Task: estimate the rSCAN result for ordered YRh₂Al₀.₅Ga₁.₅ (Amm2) (remark: doubtful: it includes the strain energy of another functional's geometry).
Answer: energy of mixing from YRh2Ga2 and YRh2Al2 in the I4/mmm structure -5.638 meV/atom